Calculated properties

Ta2MoN3 (tantalum molybdenum nitride) (space group P-62c) / PBEsol / bulk modulus 322 GPa
TiMo2Ga (space group P4/mmm) / r²SCAN (remark: doubtful) / mean Fermi velocity 5.445 10⁵ m/s
Zr-Rh compound ZrRh (space group Pnma) / PBEsol / density of states within about 0.2 eV of the Fermi level 0.544 states/eV per atom
TlKHgTe (space group F-43m) / PBEsol / volume 31.8 Å³ per atom
KPS2 (space group P-3m1) / M11-L / hole mass (harmonic mean over directions) 0.832 m_e / median energy of the optical transitions 3.452 eV
Sn2ZrS4Te2 (space group P3m1) / PET-OMat-S (machine-learned potential) (remark: doubtful: it includes the strain energy of another functional's geometry) / energy of formation -0.57 eV per atom
Ag2ZnI4 (silver zinc iodide) (space group P-42m) / GFN1-xTB (tight binding) / lowest optical phonon at the zone centre (negative if imaginary) 39.08 cm⁻¹
alpha-Bi2O3 (space group P2_1/c), +1.6% biaxial strain in the (001) plane, other dimensions held / r2SCAN+D4 / mean electronic relative permittivity 5.745 / long-wavelength refractive index (mean over directions) 2.397 [measured: unstrained Bi2O3 (α (bismite), P21/c): refractive index = 2.42 (at 589 nm)]